Computed values

* ordered MoSe1.5Te0.5 [P3m1], +1.6% equibiaxial strain in (0001): PBE+D3(BJ) strain normal to the (0001) plane -0.663 %
* Al3 Ba3 Ge2 Si1 [R32], +3% equibiaxial strain in (0001): DFT-PBE strain normal to the (0001) plane -1.838 %
* Hf2InC MAX phase [P63/mmc], +4.5% biaxial strain in the (0001) plane: DFT-PBE strain normal to the (0001) plane -2.214 %
* AlB5N6 [P-62m], +1.5% biaxial strain in the (0001) plane: PBE+D3(BJ) strain normal to the (0001) plane 0.010 %
* Ba1 Mg1 Na2 O8 P2 [P-3], -0.75% equibiaxial strain in (0001): DFT-PBE strain normal to the (0001) plane 0.549 %
* Br2 Nb1 P2 W1 [P-6m2], +1.6% equibiaxial strain in (0001): rev-vdW-DF2 strain normal to the (0001) plane -1.048 %
* ordered MoSe0.5Te1.5 [P-6m2], -1% equibiaxial strain in (0001): rev-vdW-DF2 strain normal to the (0001) plane 0.479 %
* In3GaSe4 [P3m1], -0.5% biaxial strain in the (0001) plane: rev-vdW-DF2 strain normal to the (0001) plane 0.296 %
* Hg2 La1 [P6/mmm], -3% equibiaxial strain in (0001): DFT (r2SCAN) strain normal to the (0001) plane 4.843 %
* ordered HfS0.5SeTe0.5 [P3m1], +1.2% equibiaxial strain in (0001): PBE+D3(BJ) strain normal to the (0001) plane -0.600 %
* Bi2 Sb2 Sn1 Te7 [P3m1], +0.8% equibiaxial strain in (0001): rev-vdW-DF2 strain normal to the (0001) plane -0.889 %
* La1 O3 Y1 [P-3m1], -1.6% equibiaxial strain in (0001): DFT (LDA) strain normal to the (0001) plane 1.937 %